First-principles data

[r2SCAN+rVV10 with HSE06 band edges] monoclinic Rb₂AgAs₃Se₆ [P2₁/c], interstitial H (Hᵢ), in the growth limit that most favours this defect: ΔHf (EF = E_VBM + Eg/2) = 1.36 eV
[r2SCAN+rVV10 with HSE06 band edges] Al4SbAs3 [P-43m], Si on Al's site, in the growth that favours it most: ΔHf (EF = E_VBM + Eg/2) = 0.60 eV
[r2SCAN+rVV10 with HSE06 band edges] rhombohedral InGeSe [R3̄m], Se-site vacancy (VSe), in the growth limit that most favours this defect: ΔHf (EF = E_VBM + Eg/2) = 1.29 eV
[r2SCAN with HSE06 band edges] monoclinic SrLaMgTaO₆ [Pc], Ta-site Ti (TiTa), in the growth limit that most favours this defect: ΔHf (EF = E_VBM + Eg/2) = -0.45 eV
[r2SCAN with HSE06 band edges] Sr7Hf(BO3)6 [R-3], Si on B's site, in the growth that favours it most: ΔHf (EF = E_VBM + Eg/2) = 0.43 eV
[r2SCAN+rVV10 with HSE06 band edges] triclinic Au(SeO₃)Cl [P1̄], Au-site Co (CoAu), 2i site at (0.0, 0.58, 0.19), in equilibrium with the host's decomposition products: ΔHf (EF = E_VBM + Eg/2) = 0.99 eV
[r2SCAN+rVV10 with HSE06 band edges] tetragonal ThNI [P4/nmm], N-site C (CN), in the growth limit that most favours this defect (remark: further charges may be stable): ΔHf (EF = E_VBM + Eg/2) = 0.98 eV
[r2SCAN with HSE06 band edges] Zn2OS [I-42d], N on S's site, in the growth that favours it most: ΔHf (EF = E_VBM + Eg/2) = 2.00 eV